Calculated properties

Formula; Space group; Case; Functional; Remark; Electron work function [eV]
SnTe3; P4/mmm; (110) surface, 9.4 Å film; r2SCAN; -; 4.41
tetragonal intermetallic BaIr4In6; I-42m, No. 121; (001)-oriented surface, slab thickness = 9.9 Å; optB88-vdW; -; 3.87
Hf2B3; Cmcm; (100) surface, 3.4 Å film; HSE06; -; 4.12
intermetallic SrMg2PtGa; -; film, in (100) orientation,, thickness ~9 Å, In replacing the outermost Ga atoms; HSE06; doubtful; 3.36
Rh2Zn; I4/mmm; (001) surface, 21.9 Å film; r2SCAN; -; 5.11
tetragonal intermetallic Sc3Ir2Zn; P4/mmm, No. 123; (110)-oriented surface, slab thickness = 4.5 Å; r2SCAN; -; 3.58
rhombohedral intermetallic LaIrNi2; R3m, No. 160; (11-20)-oriented surface, slab thickness = 6.3 Å; r2SCAN; -; 3.66
Co8N; Fm-3m; (111) surface, 16.4 Å film; PBEsol; -; 5.34
tetragonal intermetallic Sc2RuBi; P4/mmm, No. 123; (110)-oriented surface, slab thickness = 6.9 Å; LDA; -; 4.11
monoclinic intermetallic Ag2CuIn4; C2/m, No. 12; (001)-oriented surface, slab thickness = 10.5 Å; LDA; -; 4.29
orthorhombic intermetallic Ta3Pd; Cmmm, No. 65; (100)-oriented surface, slab thickness = 10.3 Å; mTASK; -; 3.31
barium zinc antimonide (BaZn2Sb2); -; film, in (100) orientation,, thickness ≈ 13 Å, indices referred to the ordered cell, Hg substituted for the outermost Zn; SOGGA; -; 4.08